Simulation summary

When DyNiRh [Imma] is calculated with r²SCAN, the shear modulus G is 52 GPa and the Young's modulus of elasticity is 140 GPa. When Cs₁₆SrHg₇I₈Br₂₄ [Cm] is calculated with HSEsol, the formation energy is -1.4 eV atom⁻¹. We ran DD-RSH-CAM on CaGe₂O₅ [P1̄] and found that its calculated fundamental gap at the DD-RSH-CAM level is 6.35 eV. When Cd₂ZnSe₂S [Cmc2₁] is calculated with G₀W₀@r²SCAN (with r²SCAN's spin-orbit coupling added), the calculated min. direct gap (G0W0, incl. SOC) is 2.19 eV and the calculated G0W0+SOC direct–fundamental gap difference is 0.00 eV. When ScZr₂Bi [I4̄] is calculated with r²SCAN (remark: the magnetic order is undecided), the magnetic moment per atom is 0.1 Bohr magnetons per atom. We ran r²SCAN on the (11-20) surface of Au2Cd3 [R-3m] and found that its E_vac − EF is 4.5 eV. We ran r²SCAN on the Be₈Sn₇GeAs₁₂P₄ (012̄) surface [P1] (remark: may be polar) and found that its surface formation energy is 0.9 J m-2. When the (301) surface of CaGeN2 [I-42d] is calculated with r²SCAN+rVV10 (remark: may be polar), the surface formation energy is 1.9 J m-2. When Na3SmCl6 [R3] is calculated with r²SCAN+rVV10, the volume is 26 Å3/atom. We ran r²SCAN on Ba₂S₃ [I4₁md] and found that its crystal density is 4.22 g cm⁻³, its formation energy with respect to competing phases is 49 meV atom⁻¹ and its cohesive energy Ec is 4.51 eV atom⁻¹. As measured, Ba2S3 (I41md) has a density of 4.13 g/cm³ (single crystal, X-ray density, X-ray diffraction). When the ThNi₅Si₃ (201) surface [Pnma] (NSP calculation) is calculated with r²SCAN, the surface formation energy is 2.0 J m-2. We ran r²SCAN+rVV10 on Zr₅C₃N₂ [R3̄m] and found that its volume is 13 Å3/atom. We ran GGA-PBEsol on W11Cr5 [Pm] and found that its calculated band-gap energy is 0.0 eV. When the Fe₅GeB₂ (001) surface [I4/mcm] is calculated with r²SCAN, the adsorption energy E_ads of H at the r2SCAN level is -0.366 eV, the CO adsorption energy using the regularized-restored SCAN (r²SCAN) functional is -1.42 eV and the r2SCAN adsorption energy of H relative to that of CO is 1.06 eV. We ran r²SCAN on Ag2MgGeS4 [Pc] and found that its calculated band-gap energy is 1.9 eV. We ran PBEsol+U+V on V3BO6 [Pnma] (element: V) and found that its average linear-response Hubbard U is 6.07 eV, its average metal–ligand intersite Hubbard V from linear response is 1.01 eV and its d-projected weight at the valence-band maximum (VBM) within PBEsol+U+V is 49 %.